Hf$_3$NbCN$_3$ (space group I4mm, No. 107) was studied in PET-OMat-S (machine-learned potential), where its lowest zone-center optical phonon frequency (negative if imaginary) equals 121.2 cm^-1.

BaLu$_2$O$_4$ (barium lutetium oxide) (space group Fd$\bar{3}$m, No. 227) was studied in r2SCAN, where its lowest zone-center optical phonon frequency (negative if imaginary) equals 85.36 cm^-1, its orientation-averaged phonon thermal conductivity at 300 K equals 7.803 W/m-K and its κ$_l$,avg (300 K, no isotope scattering) equals 7.811 W/m-K.

Within PBEsol, Al$_5$N$_2$PAs$_2$ (space group Cm, No. 8) is found to have a lowest zone-center optical phonon frequency (negative if imaginary) of 77.23 cm^-1.

Within r2SCAN, Ra$_4$BiP$_3$H$_4$ (space group R3m, No. 160) is found to have a lowest zone-center optical phonon frequency (negative if imaginary) of 32.58 cm^-1.

Nb$_2$S$_5$ (niobium sulfide) (space group C2/c, No. 15) was studied in r2SCAN, where its lowest zone-center optical phonon frequency (negative if imaginary) equals 79.19 cm^-1.

D03 trimanganese silicide was studied in r2SCAN (remark: doubtful), where its lowest zone-center optical phonon frequency (negative if imaginary) equals 280.2 cm^-1.

trigonal Ag₃CeBi₂ (space group P3̄m1, #164) was studied in PBEsol, where its lowest zone-center optical phonon frequency (negative if imaginary) equals 51.42 cm^-1.

intermetallic Mg$_2$HfZn$_3$ (space group P4/mmm, No. 123) was studied in r2SCAN, where its lowest zone-center optical phonon frequency (negative if imaginary) equals 88.13 cm^-1.